- Ba₂Ga₃MgSn₄ [P-4m2]: r2SCAN ρλ along the worst axis 171 ×10⁻¹⁶ Ω m²
- α-MnO₂: r²SCAN+U bulk-to-shear modulus ratio 2.73, speed of sound (longitudinal) 6.97 km s⁻¹, shear wave velocity 3.46 km s⁻¹, Debye-averaged speed of sound 3.88 km s⁻¹, Debye temperature θ_D 515 K, minimum phonon thermal conductivity 1.5 W m-1 K-1